First-principles data

When TlAgS (Cmcm) is calculated with r²SCAN, the ρ is 7.28 g/cm^3, the energy relative to competing phases is 46 meV/atom and the cohesive energy of the solid is 2.89 eV per atom. We ran HSE on MnBe4P (F-43m) and found that its calculated band gap is 0.00 eV.